Simulation summary

compound, functional, remark, reaction energy from total electronic energies [eV], "Gibbs reaction energy at 200 °C, all gases at 1 bar each [eV]", "Gibbs reaction energy at 300 °C, all gases at 1 bar each [eV]", "Gibbs reaction energy at 400 °C, all gases at 1 bar each [eV]"
reaction Mo(CH2CHCHCH2)3(g) + 2 H2(g) → Mo(s) + CH2CHCHCH2(g) + 4 C2H4(g), rev-vdW-DF2, "this method missed its lab check, putting depositions too far uphill", 0.27, -1.76, -2.21, -2.65